DFT results

Formula & Symmetry & Case & Method & Result \\
\hline
BaRe$_2$Si$_2$ & I4/mmm, tetragonal & species: Sc & r²SCAN & energy given off on taking up solid Sc 1.86 eV per Sc atom; first-step scandium uptake by weight of starting material 4.0 % \\
Lu$_6$Ni$_{16}$Si$_7$ & Fm-3m, cubic & - & r²SCAN & theoretical density 9.46 g/cc; formation energy ΔE$_{cp}$ relative to the most competing phases -13 meV atom⁻¹; E$_{coh}$ per atom 5.31 eV/atom; density of states at the Fermi level 0.62 per eV per atom \\
CdNiPt$_2$O$_6$ & Cmmm, orthorhombic & - & r²SCAN & theoretical density 9.77 g/cc; formation energy ΔE$_{cp}$ relative to the most competing phases 0 meV atom⁻¹; E$_{coh}$ per atom 4.33 eV/atom \\
Zr$_9$Ni$_{11}$ & I4/m, tetragonal & - & r²SCAN & calculated VBM–CBM gap 0.00 eV \\
LaAu$_2$GeSi & I4mm, tetragonal & - & r²SCAN & theoretical density 10.39 g/cc; formation energy ΔE$_{cp}$ relative to the most competing phases -7 meV atom⁻¹; E$_{coh}$ per atom 4.54 eV/atom; density of states at the Fermi level 0.27 per eV per atom \\
Ta$_4$Ga$_3$C$_3$ & P-3m1, trigonal & - & r²SCAN & mean atomic volume 13.8 Å3/atom \\
Li$_3$SbS$_4$ & Pmn2$_1$, orthorhombic & - & GGA-PBE & heat of formation -0.86 eV/atom \\
La$_2$Ni$_6$Cu$_{11}$ & R-3m, rhombohedral & - & r²SCAN & heat of formation -0.10 eV/atom \\
ordered Cs$_{0.5}$Rb$_{0.5}$TlI$_3$ & Fm-3m, cubic & - & r²SCAN+rVV10 & mean atomic volume 46.0 Å3/atom \\
brown phase BaNd$_2$CuO$_5$ & - & - & r²SCAN & theoretical density 7.19 g/cc; formation energy ΔE$_{cp}$ relative to the most competing phases -25 meV atom⁻¹ \\
EuBiO$_4$ & C2/c, monoclinic & - & r²SCAN+rVV10 & mean atomic volume 13.5 Å3/atom \\
Sc$_3$OsAl$_3$Si$_2$ & P-62m, hexagonal & - & r²SCAN & G 87 GPa; elastic modulus (E) 210 GPa \\
Ca$_2$NiSbO$_6$ & P-1, triclinic & - & r²SCAN+U & mean atomic volume 11.4 Å3/atom \\
Sm$_2$Tc$_2$O$_7$ & Fd-3m, cubic & - & a test of r²SCAN's magnetic order (no splitting calculated) & average altermagnetic splitting ⟨ΔE⟩ from HSE06 0.000 eV \\
CuNb3Se6 & P6322 & - & r²SCAN+rVV10 & theoretical density 6.77 g/cc; formation energy ΔE$_{cp}$ relative to the most competing phases 12 meV atom⁻¹; E$_{coh}$ per atom 4.97 eV/atom; density of states at the Fermi level 0.66 per eV per atom \\
Li$_4$MgSeO$_6$ & C2, monoclinic & - & r²SCANh & heat of formation -1.94 eV/atom \\